DFT results

At the DFT-PBE level, PbGe3SSeTe2 in Pmm2 (remark: doubtful: the cell and its end members may not have kept one structure) shows an energy of mixing from Pb4SSeTe2 and Ge4SSeTe2 in the Pmm2 structure of 3.119 meV/atom.